We ran ωB97M-V//ωB97X-D3(BJ) on the gas-phase dissociation MoMeCl3⁺ → MoCl3⁺ + CH3 (remark: not checked against measurements) and found that its ΔE_diss(0 K) is 2.79 eV.